Simulation summary

| Compound | Symmetry | System | Functional | Result |
|---|---|---|---|---|
| rubidium thioarsenate | I-43m, no. 217 | - | r²SCAN+D3(BJ)-ATM | V/N 31 A^3/atom |
| Pd<sub>6</sub>AgAl<sub>2</sub> | Fmmm, no. 69 | fixed Pd<sub>6</sub>CuAl<sub>2</sub> cell | r2SCAN meta-GGA | Debye temperature from elastic constants 329.4 K |